Calculated properties

When a (101)-oriented ZnIn2 surface (space group I4/mcm) (10.5 Å thick film) is calculated with PBEsol, the surface energy is 0.60 J/m².